First-principles data

Task: estimate the r²SCAN result for Ti$_4$GeSb$_2$ (I4/mcm).
Answer: V/N 19.0 Å3/atom

Q: What does r2SCAN+rVV10 give for La2SbTe3 (P4/nmm)?
A: The V/N is 31.5 Å3/atom.

Q: What does r2SCAN+rVV10 give for HgZn$_2$Te$_2$S (Cmc2$_1$)?
A: The V/N is 26.9 Å3/atom.

Q: What does r²SCAN give for eta-carbide Mo$_3$Mn$_3$C?
A: The V/N is 12.9 Å3/atom.